{"compound": "YIr4B4", "space_group": "P4_2/n, no. 86", "method": "r2SCAN", "magnetic moment [Bohr magnetons per atom]": 0.00}
{"compound": "LiMn2N3", "space_group": "Cmc2_1, no. 36", "method": "r2SCAN", "magnetic moment [Bohr magnetons per atom]": 0.00}
{"compound": "Mg3NiAs2", "space_group": "P-3m1, no. 164", "method": "r2SCAN", "magnetic moment [Bohr magnetons per atom]": 0.00}
{"compound": "CrMoCl6", "space_group": "P-62m, no. 189", "method": "r²SCAN+U", "magnetic moment [Bohr magnetons per atom]": 0.00}
{"compound": "RuSi2P4", "space_group": "Cm", "method": "r2SCAN", "magnetic moment [Bohr magnetons per atom]": 0.00}
{"compound": "KRhTe2", "space_group": "R3m, no. 160", "method": "r2SCAN", "magnetic moment [Bohr magnetons per atom]": 0.00}
{"compound": "Ca2PbF6", "space_group": "P-62m, no. 189", "method": "HSE06", "magnetic moment [Bohr magnetons per atom]": 0.00}
{"compound": "VPtP", "space_group": "Pnma, no. 62", "method": "PBE", "magnetic moment [Bohr magnetons per atom]": 0.00}